Computed values

r²SCAN gives the (100) surface of TiOF (space group P21/c) a workfunction of 3.1 eV.